{"formula": "In3PtBa", "sg": "P4/nmm", "xc": "r2SCAN", "Ba-5d N(E_F) per eV per Ba atom": 0.59, "Pt-5d N(E_F) per eV per Pt atom": 0.26, "In-5s N(E_F) per eV per In atom": 0.073, "In-5p N(E_F) per eV per In atom": 0.46}
{"formula": "CdSrAsI", "sg": "R-3m", "xc": "r²SCAN+rVV10", "average Bader volume per Sr atom [Å3]": 19.7, "average Bader volume per Cd atom [Å3]": 22.2, "average Bader volume per As atom [Å3]": 33.0, "average Bader volume per I atom [Å3]": 53.2}
{"formula": "Ta2Bi2SrO9", "sg": "Aea2", "xc": "r2SCAN", "V_zz at the Sr nucleus [×10²¹ V/m²]": -0.48, "asymmetry parameter η of the Sr EFG tensor": 0.72, "Sr NQCC (absolute value) [MHz]": 3.51, "frequency of the uppermost Sr NQR line [MHz]": 0.560, "V_zz at the Bi nucleus [×10²¹ V/m²]": -52.9, "asymmetry parameter η of the Bi EFG tensor": 0.28}
{"formula": "Rh2MgP", "sg": "Cmcm", "xc": "r2SCAN", "electronic DOS at the Fermi energy [per eV per atom]": 0.38}
{"formula": "Sn3Y8AsTe4", "sg": "R-3m", "xc": "r²SCAN+rVV10", "single-crystal elastic constant C11 [GPa]": 112, "single-crystal elastic constant C12 [GPa]": 32.4, "single-crystal elastic constant C13 [GPa]": 43.1, "single-crystal elastic constant C33 [GPa]": 98.5, "single-crystal elastic constant C44 [GPa]": 52.5, "single-crystal elastic constant C14 [GPa]": -18.1}
{"formula": "AlIn5", "sg": "Cm", "xc": "r2SCAN", "bare Drude plasma energy [eV]": 8.29, "minimum Drude plasma frequency over polarization directions [eV]": 7.41, "energy of the lowest-lying plasmon [eV]": 11.48, "−Re(ε)/Im(ε) at a wavelength of 633 nm": 1.9, "percentage of solar radiation absorbed by an opaque slab [%]": 12, "T_lum (film thickness 10 nm) [%]": 13}
{"formula": "Cu4Li3KF12", "sg": "C2/m", "xc": "r2SCAN", "E_hull [meV atom⁻¹]": 36, "cohesive energy per atom [eV per atom]": 3.92, "D_calc [g/cm^3]": 4.08}
{"formula": "C18H18ClN3O4", "sg": "P1", "xc": "r²SCAN+rVV10", "conduction-band effective mass at 2° from the a axis [m_0]": 3.4, "m_e* at 6° from b [m_0]": 37}
{"formula": "MoCoKCl6", "sg": "C2", "xc": "r²SCAN+U+rVV10 shifted to the HSE06 gap", "refractive index at 589 nm for light polarized along c": 1.81, "a-axis refractive index at 589 nm": 1.86, "refractive index n along [010] at λ = 589 nm": 1.86}
{"formula": "K2Sc2PaSe6", "sg": "C2/m", "xc": "r²SCAN+rVV10", "magnetic moment on the protactinium atom [μB]": 0.95}
{"formula": "TaPtTe2", "sg": "P21/c", "xc": "r²SCAN+rVV10", "density of states at the Fermi level with spin-orbit coupling [per eV per atom]": 0.48}
{"formula": "AgPdRh2Mg4", "sg": "R-3m", "xc": "r2SCAN", "ρλ product along the least favorable axis [×10⁻¹⁶ Ω m²]": 15.2}
{"formula": "Ni2Pd3Cu4", "sg": "C2/m", "xc": "r2SCAN", "electronic DOS at the Fermi energy [per eV per atom]": 0.59}
{"formula": "AgPt3Fe2", "sg": "P4/mmm", "xc": "r2SCAN", "net magnetization [μB per atom]": 1.25}
{"formula": "Ga10CuLa2", "sg": "I4/mmm", "xc": "r2SCAN", "bulk modulus B [GPa]": 78}
{"formula": "RhRu2", "sg": "C2/m", "xc": "r2SCAN", "hyperbolic bandwidth [eV]": 0.00, "mean ε2 over 800–2500 nm (interband only, no Drude term)": 74}